Simulation summary

Sn3La6O2 (I4/mmm)
functional: DFT (r2SCAN)
closest La–O contact distance: 2.43 Å
closest La–Sn contact distance: 3.28 Å

Cu2Pt2Fe (C2/m)
functional: DFT (r2SCAN)
cell volume per atom: 13.3 A^3/atom

Sr6YAlB6O18 (R-3)
functional: DFT (r2SCAN)
average Bader volume of Sr: 16.3 Å³
average Bader volume of Y: 12.2 Å³
average Bader volume of Al: 3.2 Å³
average Bader volume of B: 1.5 Å³
average Bader volume of O: 14.8 Å³

PbCuGd (P63mc)
functional: DFT (r2SCAN)
relative change in magnetic moment per unit volumetric strain, (dM/M)/(dV/V): 0.01
bulk modulus under hydrostatic loading: 73.8 GPa

Ca2La3Pt2 (C2/m)
functional: DFT (r2SCAN)
remark: metallic, and in good metals electrons carry most of the heat
K/μ: 1.88
speed of sound (longitudinal): 3.01 km/s
shear-wave speed c_s: 1.68 km/s
average sound velocity: 1.87 km/s
Debye temperature T_D: 176 K
amorphous limit of the lattice thermal conductivity: 0.35 W/m·K

Rb3KBr4 (Pm-3m)
functional: r²SCAN+rVV10
energy offset between the first and second valence bands: 0.00 eV

CuNiYLa (F-43m)
functional: DFT (r2SCAN)
mean net atomic charge of La from Bader analysis: 1.16 e
mean net atomic charge of Y from Bader analysis: 1.50 e
mean net atomic charge of Ni from Bader analysis: -1.45 e
mean net atomic charge of Cu from Bader analysis: -1.21 e

Al2FeB2 (P4/mbm)
functional: DFT (r2SCAN)
absorptive part ε_2 of the interband dielectric function averaged from 800 to 2500 nm: 16